dissociation of Co(CO)4⁺ into Co(CO)3 and CO⁺ in the gas phase by ωB97M-V//ωB97X-D3(BJ) (remark: not checked against measurements; far from the other functionals; a ground state's spin is unsure) => dissociation energy (T = 0 K) 8.27 eV
dissociation of C3F3⁺ into CF2C and CF⁺ in the gas phase, parent molecule: trifluoropropargyl radical by ωB97M-V//ωB97X-D3(BJ) (remark: not checked against measurements) => dissociation energy (T = 0 K) 6.27 eV
gas-phase dissociation InMe2(SiMe3)⁻ → InMe2 + SiMe3⁻ by ωB97M-V//ωB97X-D3(BJ) (remark: not checked against measurements) => dissociation energy (T = 0 K) 2.23 eV
TaClBr3⁻(g) → TaClBr2(g) + Br⁻(g) by ωB97M-V//ωB97X-D3(BJ) (remark: not checked against measurements; a ground state's spin is unsure) => dissociation energy (T = 0 K) 2.62 eV